Computed values

Rh3Se8 in R-3, rhombohedral (cell and coordinates from the r²SCAN meta-GGA) was studied in r2SCAN + Boltzmann transport with a constant relaxation time (remark: this method missed its lab check on Hall coefficients for a constant mean free path; so anisotropic that a polycrystal's value can lie far from the mean), where its initial slope dρ_H/dB of the ordinary Hall resistivity for B ∥ a at 295 K (negative if electron-like) equals -4.57 ×10⁻¹⁰ m³/C, its ordinary Hall coefficient R_0 in the low-field limit (T = 295 K, H ∥ c, negative for electrons) equals -12.3 ×10⁻¹⁰ m³/C and its direction-averaged ordinary low-field Hall coefficient R_H at 295 K (negative for electrons) equals -7.14 ×10⁻¹⁰ m³/C. Within PBEsol + Boltzmann transport with a constant relaxation time, Y2Ni2In in P4/mbm (r2SCAN structure) (remark: the same calculation in r2SCAN missed its lab check on Hall coefficients for a constant mean free path; a component's sign depends on the scattering that is assumed) is found to have an initial slope dρ_H/dB of the ordinary Hall resistivity for B ∥ a at 295 K (negative if electron-like) of -0.696 ×10⁻¹⁰ m³/C, an ordinary Hall coefficient R_0 in the low-field limit (T = 295 K, H ∥ c, negative for electrons) of -2.24 ×10⁻¹⁰ m³/C and a direction-averaged ordinary low-field Hall coefficient R_H at 295 K (negative for electrons) of -1.21 ×10⁻¹⁰ m³/C. Within LAK + Boltzmann transport with a constant mean free path, SnNbS2 in P63/mmc, hexagonal (cell and coordinates from the r²SCAN meta-GGA) (remark: the same calculation in r2SCAN missed its lab check; the mean Hall coefficient's sign depends on the scattering that is assumed; so anisotropic that a polycrystal's value can lie far from the mean) is found to have an initial slope dρ_H/dB of the ordinary Hall resistivity for B ∥ a at 295 K (negative if electron-like) of 1.57 ×10⁻¹⁰ m³/C, an ordinary Hall coefficient R_0 in the low-field limit (T = 295 K, H ∥ c, negative for electrons) of -2.36 ×10⁻¹⁰ m³/C and a direction-averaged ordinary low-field Hall coefficient R_H at 295 K (negative for electrons) of 0.261 ×10⁻¹⁰ m³/C. Li3Ga2 in R-3m, rhombohedral (cell and coordinates from the r²SCAN meta-GGA) was studied in LAK + Boltzmann transport with a constant mean free path (remark: the same calculation in r2SCAN missed its lab check), where its initial slope dρ_H/dB of the ordinary Hall resistivity for B ∥ a at 295 K (negative if electron-like) equals 2.01 ×10⁻¹⁰ m³/C, its ordinary Hall coefficient R_0 in the low-field limit (T = 295 K, H ∥ c, negative for electrons) equals 5.52 ×10⁻¹⁰ m³/C and its direction-averaged ordinary low-field Hall coefficient R_H at 295 K (negative for electrons) equals 3.18 ×10⁻¹⁰ m³/C.